DFT results

According to GFN1-xTB (tight binding), Mo₂WNbS₈ [P3m1, #156] (+1.5% biaxial strain parallel to (0001)) has a theoretical E_gap of 0.00 eV.

According to PBE+D3(BJ), AlNaCs₂Cl₆ [Fm-3m, #225] (-3% biaxial strain parallel to (001)) has an E_strained − E_unstrained of 9.014 meV per atom and an average in-plane stress (tensile positive) of -1.800 GPa.

At the r²SCAN level, RuNiAl2 [Cmmm] shows a DOS within ~0.2 eV of EF of 0.222 states/eV per atom.

According to WC, PdPt₃Si₄ [Pm, #6] (remark: doubtful: it includes the strain energy of another functional's geometry) has a formation enthalpy of -0.68 eV atom⁻¹.

At the LDA level, PbSi₇C₈ [P3m1, #156] (uniaxially strained by -0.75% along [0001]) shows an E_strained − E_unstrained of 1.009 meV per atom and a σ (uniaxial, tension positive) of -3.783 GPa.

At the PBE level, cesium tin(IV) bromide [Fm-3m, #225] shows a V/N of 39.6 A^3/atom.

According to optB88-vdW, rock salt zirconium mononitride [Fm-3m, #225] (remark: without LO-TO splitting) has a highest phonon wavenumber at q = 0 (without LO–TO splitting) of 477 1/cm.

At the LDA level, AlB₂N₃ [P-6m2, #187] shows a DOS within ~0.4 eV of EF of 0.107 states/eV per atom.

According to optB88-vdW, zirconium diselenide [Fm-3m, #225] has a V/N of 24.1 A^3/atom.

At the PBE level, SiGeO4 [Pmn21] shows a lowest q = 0 optical phonon frequency ν_opt (minus sign if imaginary) of 176.9 1/cm, an average ε∞ of 3.934 and a direction-averaged n(0) of 1.983.

According to GFN1-xTB (tight binding), GeSi₂N₄ [Pm, #6] (uniaxially strained by -3% along [001]) has a harmonic average of the effective mass of holes over crystal directions of 1.937 m_0, an E_strained − E_unstrained of 6.253 meV per atom and a σ (uniaxial, tension positive) of -5.425 GPa.

According to rVV10, GeBi₂Te₄ [R-3m, #166] has a C13 of 23.92 GPa, a C33 of 45.43 GPa and a C44 of 26.98 GPa.

At the r²SCAN level, CdTlAg₄La₂ [P4/mmm, #123] (remark: without LO-TO splitting) shows a highest phonon wavenumber at q = 0 (without LO–TO splitting) of 135 1/cm.

At the PET-OMAD-S+D3(BJ) (machine-learned potential) level, Ta₂ZrMgO₈ [Cm, #8] (+1% biaxial strain parallel to (001)) shows a V/N of 12.4 A^3/atom.

At the rVV10 level, In₂ZnP₂Cl₂ [R3m, #160] shows a theoretical E_gap of 0.00 eV.

At the BLYP level, Na₄Br₃Cl [Pm-3m, #221] (pressurized to 1.5 GPa) shows a harmonic average of the effective mass of holes over crystal directions of 1.091 m_0.

At the PET-MAD-S 1.6 (machine-learned potential) level, Zr₂HfS₆ [P-3m1, #164] (-1.2% biaxial strain parallel to (10-10)) shows a V/N of 19.1 A^3/atom.

According to revPBE, MoSeTe [P-6m2, #187] (remark: doubtful: it includes the strain energy of another functional's geometry) has a formation enthalpy of -0.40 eV atom⁻¹.

At the PBE level, GaAuGeSe₄ [I-4, #82] shows an a-axis length of 5.775 Å, a c-axis lattice parameter of 10.87 Å, a D_calc of 6.003 g cm⁻³, an average nearest-neighbor distance of 2.461 Å, a shortest bond length from Ga to its first coordination sphere of 2.470 Å and a first-shell Ga bond distance (max.) of 2.470 Å.

According to PBE, Cu2TlInSe4 [I-4] (+2.4% uniaxial strain along [001], other dimensions held) has an E_strained − E_unstrained of 2.763 meV per atom and a σ (uniaxial, tension positive) of 1.536 GPa.

According to BLYP, C14 Cr₂Ti [P6₃/mmc, #194] (remark: doubtful: it includes the strain energy of another functional's geometry) has a formation enthalpy of -0.07 eV atom⁻¹.

At the PW91 level, a 2D slab of yttrium(III) chloride shows a CBM depth below vacuum of 3.32 eV.

At the PET-OMat-S (machine-learned potential) level, W2CoNi [Pmmm] shows an isotropic shear modulus μ (Hill approximation) of 97.08 GPa, an E_Hill of 258.2 GPa, a Poisson's ratio from the Hill-averaged bulk and shear moduli of 0.330, a longitudinal wave velocity of the polycrystalline aggregate of 5.019 km s⁻¹, a transverse wave speed cT in a polycrystalline solid of 2.529 km s⁻¹ and an elastic Debye temperature θD of 356.6 K.

In the lab, BaTiO3 (Pm-3m) shows a band gap of 3.41 eV (thermal gap from high-temperature equilibrium conductivity (above 600 C), conductivity minimum vs PO2). According to r²SCAN, cubic barium titanium oxide has a theoretical E_gap of 2.25 eV.

At the PET-OMAD-S+D3(BJ) (machine-learned potential) level, Ca₃SiS [Imma, #74] shows an isotropic shear modulus μ (Hill approximation) of 19.99 GPa, an E_Hill of 52.43 GPa, a Poisson's ratio from the Hill-averaged bulk and shear moduli of 0.311, a longitudinal wave velocity of the polycrystalline aggregate of 5.666 km s⁻¹, a transverse wave speed cT in a polycrystalline solid of 2.966 km s⁻¹ and an elastic Debye temperature θD of 331.9 K.

Measurements on ScP (Fm-3m) find a density of 3.28 g/cm³ (X-ray). At the PBEsol level, scandium phosphide [P6₃/mmc, #194] shows a D_calc of 2.813 g cm⁻³, an average nearest-neighbor distance of 2.581 Å, an a-axis length of 4.471 Å, a c-axis lattice parameter of 5.177 Å and a Sc-site bond length averaged over the 4 nearest neighbours of 2.583 Å.

At the PBE level, a 2D slab of PbGeS₂Se₂ (isotropic in-plane strain of +0.8%) shows an average nearest-neighbor distance of 2.566 Å, a vertical height h between the lowest and highest atoms of 3.332 Å, a shortest bond length from Se to its first coordination sphere of 2.581 Å and a first-shell Se bond distance (max.) of 2.823 Å.

Experimentally, CuAlO2 (P63/mmc) has a = 2.863, c = 11.314 Å (delafossite, 2H). Experimentally, CuAlO2 (rhombohedral, R-3m) has a density of 5.104 g/cm³ (X-ray). At the PBEsol level, 2H delafossite copper(I) aluminate shows an a-axis length of 2.857 Å, a c-axis lattice parameter of 11.34 Å, a D_calc of 5.075 g cm⁻³ and an average nearest-neighbor distance of 1.878 Å.

According to r²SCAN, a 2D slab of GaNaSeTe (in the InGaSeTe lattice) has a DOS within ~0.2 eV of EF of 1.038 states/eV per atom.

At the PBEsol level, NaInO [P4/mmm, #123] shows a DOS within ~0.2 eV of EF of 0.223 states/eV per atom, an isotropic shear modulus μ (Hill approximation) of 37.88 GPa, an E_Hill of 91.60 GPa, a C11 of 73.70 GPa, a C12 of 26.05 GPa and a C13 of 22.52 GPa.

At the PBE+D3(BJ) level, GaSBr [Pmmn, #59] (uniaxially strained by -1.2% along [010]) shows a theoretical E_gap of 1.42 eV.

At the PBEsol level, HfAl₂BaO₆ [P4/mmm, #123] shows an a-axis length of 3.731 Å, a c-axis lattice parameter of 7.433 Å, a D_calc of 7.475 g cm⁻³, an average nearest-neighbor distance of 1.991 Å, a shortest bond length from Ba to its first coordination sphere of 2.638 Å and a first-shell Ba bond distance (max.) of 2.843 Å.